Computed values

Calculations on F₃KNaRb (space group Imm2, no. 44) with HSE06 (remark: doubtful: the cell and its end members may not have kept one structure) yield an energy of mixing from RbNa2F3 and RbK2F3 in the Immm structure of 21.99 meV/atom.
Calculations on Hf₂S₃Te₃Zr (space group P3m1, no. 156) with LDA yield a calculated band gap of 0.0 eV.
Calculations on LuInP2O8 (space group I-4m2) with HLE16 yield an electron effective mass of 0.63 electron masses.
With PBEsol, we obtain for CaO₃ (space group Aea2, no. 41) a volume of 12 Å³ per atom.